a free-standing (011) film of 6 cation layers cut from polar orthorhombic (Pca21) Hf0.5Zr0.5O2 (polar axis c, Hf and Zr in alternate planes, with 3 H2O taken up on each face and 1 × (H⁺ taken off on the positive face and H⁺ added on the negative face) per 37 Å² cell) was studied in one-shot HSE06 on r2SCAN+rVV10 orbitals and geometries (remark: not checked against measurements; the bare film is only metastable), where its energy change from the bare film (per cell, taking up H2O, negative if favorable) equals -8.453 eV.
Within RPBE//rev-vdW-DF2, WCl₅* → WCl₄* + Cl* on H-precovered, Si-terminated tetragonal WSi₂(112) (7.2 H/nm²) (surface cell area 1.24 nm²) (remark: the surface itself rearranges; the layer rearranges into a higher form than its reference, and a lower one may exist) is found to have an energy of the transition state relative to the gas-phase reactant of 0.60 eV and an energy of the transition state less that on the clean surface, both relative to the gas of 1.95 eV.